r²SCAN+rVV10 predicts that ScSrKCl<sub>6</sub> in P-31c has an electron effective mass of 34.00 m0.
r²SCAN predicts that ZnMg<sub>2</sub>AsN in P4/mmm has an electron effective mass of 0.17 m0.
r²SCAN+rVV10 predicts that GeAsP in P1 has an electron effective mass of 0.26 m0.
r²SCAN+rVV10 gives GaK<sub>6</sub>As<sub>3</sub> in P2<sub>1</sub>/m an electron effective mass of 0.23 m0.
r²SCAN predicts that Na4CmO4 in C2/m has an electron effective mass of 4.30 m0.
r²SCAN+rVV10 predicts that C<sub>14</sub>H<sub>14</sub>CdN<sub>2</sub>O<sub>5</sub>S<sub>2</sub> in C2/c has an electron effective mass of 3.00 m0.
r²SCAN predicts that aluminum monoxycarbide in I-42d has an electron effective mass of 0.39 m0.
r²SCAN predicts that MnPdS4 in Imma has an electron effective mass of 0.50 m0.
r²SCAN gives ScY<sub>3</sub>Li<sub>4</sub>S<sub>8</sub> in R-3m an electron effective mass of 0.66 m0.
r²SCAN predicts that Ir<sub>2</sub>SrP<sub>2</sub> in P3<sub>2</sub>21 has an electron effective mass of 0.77 m0.
r²SCAN+rVV10 gives BeGeSb<sub>2</sub> in I-42d an electron effective mass of 0.30 m0.
r²SCAN+rVV10 gives C<sub>12</sub>H<sub>10</sub>N<sub>2</sub>O<sub>7</sub>S<sub>2</sub>Zn<sub>2</sub> in P-1 an electron effective mass of 9.40 m0.
r²SCAN predicts that TbVO<sub>8</sub>Se<sub>2</sub> in P2<sub>1</sub>/m has an electron effective mass of 2.70 m0.
r²SCAN+rVV10 predicts that ordered Rb<sub>0.8</sub>Na<sub>0.2</sub>I in R-3m has an electron effective mass of 0.34 m0.
r²SCAN+rVV10 gives C<sub>22</sub>H<sub>16</sub>N<sub>6</sub>O<sub>10</sub>Zn in P-1 an electron effective mass of 6.80 m0.
r²SCAN+rVV10 predicts that silicon ditelluride in P2<sub>1</sub>/c has an electron effective mass of 0.47 m0.